Simulation summary

| Crystal | Symmetry | System | expt. | Method | Remark | Result |
|---|---|---|---|---|---|---|
| Mn2CrGeS6 | R3 | neutral Cu interstitial, 30-atom cell | - | HSE06 hybrid DFT | - | density of states within about 0.4 eV of the Fermi level 0.277 states/eV per atom; spin polarisation near the Fermi level 31.62 %; net spin moment of the cell 33.85 μB; largest spin moment on one atom 4.352 μB |
| Ti2ScLaO6 | R3 | - | - | OFR2 | - | density of states within about 0.4 eV of the Fermi level 0.451 states/eV per atom; spin polarisation near the Fermi level 91.31 %; largest spin moment on one atom 0.921 μB |
| MoWGe2Si2 (110) | P4/mmm | 9.2 Å film | - | r2SCAN+SOC | - | density of states within about 0.2 eV of the Fermi level 0.506 states/eV per atom |
| HgNaPO4 | Cmcm | Ge atom occupying a P lattice site, 1 in 4 | - | DFT (PBEsol) | - | net spin moment of the cell 0.976 μB; largest spin moment on one atom 0.173 μB |
| Ta2Re5 | C2/m | - | - | DFT (PBEsol) | - | formation energy -0.03 eV/atom |
| MgTiPt6 | P4/mmm | neutral Pt-on-Mg antisite, 32-atom cell, from the pure elements | - | SevenNet-l3i5 (machine-learned potential) | - | formation energy 2.50 eV |
| RuTaZr (110) | I4mm | 11.3 Å film | - | HSE06 hybrid DFT | - | calculated band gap 0.00 eV |
| CrPdPt3 | Cm | - | - | PET-OMat-S (machine-learned potential) | - | volume 15.0 Å³/atom |
| BaPtSi3 | I4mm | - | a = 4.409, c = 10.013 Å (BaNiSn3 type) | r2SCAN meta-GGA | - | lattice constant a 4.429 Å; lattice constant c 10.06 Å |
| Au2Ca2Ba (110) | Cmc21 | 8.3 Å film | - | r2SCAN+SOC | doubtful | density of states within about 0.2 eV of the Fermi level 0.759 states/eV per atom |
| Sn2In2Ag5 (001) | P-1 | 11.2 Å film | - | optPBE-vdW | - | work function 4.23 eV |
| Ti2PdZn | I4/mmm | (100) surface, 5.8 Å film | - | DFT (PBEsol) | - | calculated band gap 0.00 eV |
| NbBaAs | P4/nmm | neutral O interstitial, 24-atom cell | - | HSE06 hybrid DFT | - | density of states within about 0.4 eV of the Fermi level 0.314 states/eV per atom |
| Al2Zn2Ca (110) | P4/nmm | 4.1 Å film | - | DFT-LDA | - | work function 3.78 eV |
| VPd6CuAu | Cm | - | - | SevenNet-l3i5 (machine-learned potential) | - | volume 15.1 Å³/atom |
| InLuBa2Se5 | P21 | - | - | r2SCAN meta-GGA | - | lattice constant a 4.255 Å; lattice constant b 13.41 Å; lattice constant c 9.704 Å |
| AlRb6Sb3 | P21/m | neutral interstitial Rb, 40-atom cell, from the pure elements | - | r2SCAN+D4 | doubtful: it includes the strain energy of another functional's geometry | formation energy 1.43 eV |
| ZrHfSiGeO8 | I-4m2 | - | - | SOGGA | - | shear modulus (Hill average) 96.22 GPa; Young's modulus (Hill average) 252.0 GPa; elastic constant C11 394.3 GPa; elastic constant C12 79.08 GPa; elastic constant C13 148.3 GPa; elastic constant C33 467.0 GPa |
| TaHfSe | P4/nmm | - | - | rVV10 | - | lowest optical phonon at the zone centre (negative if imaginary) 51.67 cm⁻¹ |
| FeCrSb4 | P2/m | - | - | HSE06 hybrid DFT | - | magnetic moment 0.72 μB/atom |
| Sc2LuMg3N3O3 | C2/m | - | - | HSE06 hybrid DFT | - | calculated band gap 1.94 eV |
| SnHg3S4 | I-42m | (100) surface, 15.0 Å film | - | HSE06 hybrid DFT | - | calculated band gap 0.99 eV |
| Cu2MnZrS4 | Fmm2 | neutral Cu vacancy, 32-atom cell | - | DFT (PBEsol) | doubtful | net spin moment of the cell 0.001 μB; largest spin moment on one atom 3.796 μB |
| Zr5C4O | C2/m | Si atom occupying a C lattice site (site 1 of 2), 1 in 12 | - | optB86b-vdW | - | density of states within about 0.4 eV of the Fermi level 0.301 states/eV per atom |
| Ga4IrCa | Pmma | Hg atom occupying a Ga lattice site (next to 2 Ca, 8 Ga and 2 Ir), 1 in 16 | - | MACE-MPA-0 (machine-learned potential) | - | substitution energy 0.49 eV |
| Ca3Ag2Zn7 | R-3m | - | - | HSE06 hybrid DFT | - | calculated band gap 0.00 eV |
| SrBeSbH | P3m1 | (11-20) surface, 12.6 Å film | - | r2SCAN meta-GGA | - | ionization potential 4.37 eV |
| Sc3GeS2 | - | slab cut parallel to the (001) plane, about 11 Å thick ({110} on the underlying cubic axes) | - | HSE06 hybrid DFT | - | calculated band gap 0.00 eV |
| Pb8Se3S3 | C2/m | - | - | SevenNet-l3i5 (machine-learned potential) | - | elastic Debye temperature 108.5 K |
| Zn3Au4Y | R-3m | - | - | PET-MAD-S 1.6 (machine-learned potential) | - | volume 17.9 Å³/atom |
| Ir5Cr | Amm2 | neutral vacancy on the Ir sublattice (site 2 of 5), 36-atom cell | - | DFT (PBEsol) | - | density of states within about 0.4 eV of the Fermi level 0.923 states/eV per atom |
| CuRbFCl2 (100) | I4/mcm | 14.6 Å film | - | HSE12s | doubtful: it includes the strain energy of another functional's geometry | surface energy 0.17 J/m2 |